DFT results

tetragonal AlCuV2 (I4/mmm) | r²SCAN | CIE L* 78 | CIELAB a* 1 | CIELAB b* (+ yellow, − blue) -4 | C* value in CIELAB color space 4
monoclinic C10H15NO2S (P2_1) | r2SCAN+rVV10 | EFG tensor eigenvalue V_zz for N 6.77 ×10²¹ V/m² | EFG asymmetry (N) 0.67 | modulus of the nitrogen nuclear quadrupole coupling e²Qq/h 3.35 MHz | highest NQR transition frequency for N 3.07 MHz | EFG tensor eigenvalue V_zz for S 3.34 ×10²¹ V/m² | EFG asymmetry (S) 0.38